DFT results

HISS predicts that the Zr–Zr complex (Zr_Hf–Zr_Hf) in m-HfO2 (total magnetic moment 0 μB for q = 0 and 1 μB for q = -1) (remark: the host also self-traps holes; such values missed their lab check) has an emission width at 0 K (hole capture at charge -1) of 0.55 eV.
PBE0-D3(BJ)/SMD//B3LYP-D4 with no outer waters gives the reaction [TaO(C3H2O4)(OH)2(H2O)]⁻ + C3H4O4 ⇌ [Ta(C3H2O4)(C3H3O4)(OH)3]⁻ + H2O in aqueous solution (ligand, in any protonation state: malonate) (remark: not checked against measurements, and ωB97M-V/SMD's mean absolute error on binding constants is 9.3 log units) a log10 of the equilibrium constant at 25 °C of 5.0.
harmonic transition-state theory on optB88-vdW//rev-vdW-DF2 predicts that the reaction Ru(EtCp)(dmpd)* + O* → Ru(cyclo[C(CH2CH3)CCHCHCH])(dmpd)* + OH* on Ru(10-15) precovered with 5.9 O per nm² (1.69 nm² cell, dmpd: 2,4-dimethylpentadienyl) (remark: the same calculation in rev-vdW-DF2 missed its lab check on clean surfaces' barriers; the layer rearranges into a higher form than its reference, and a lower one may exist; the barrier may be far too high, as the path may not begin at the reactant's lowest pose; the search may have missed a lower arrangement of the layer; may be too fast, as any rise to the separated fragments isn't counted) has a log10 of the forward rate constant in s⁻¹ (200 °C, per site at unit coverages) of -6.4, a log10 of the forward rate constant in s⁻¹ (300 °C, per site at unit coverages) of -3.1 and a log10 of the forward rate constant in s⁻¹ (400 °C, per site at unit coverages) of -0.8.
rev-vdW-DF2 gives an ordered monolayer of the phosphonic acid C10H6F17O3P (R-PO(OH)2 → RPO3H* + ½ H2, R = 1H,1H,2H,2H-perfluorodecyl) on clean Pd(111) (remark: this kind of calculation missed its lab check; r2SCAN+rVV10's magnetism here may be an artefact; at one density or more, without spin, though the layer may be magnetic) a packing density with the lowest energy per molecule (out of 2.54, 3.05 and 3.81) of 3.05 molecules/nm².